LDA predicts that CuLaOS (#129) has a formation energy of -2.23 eV per atom.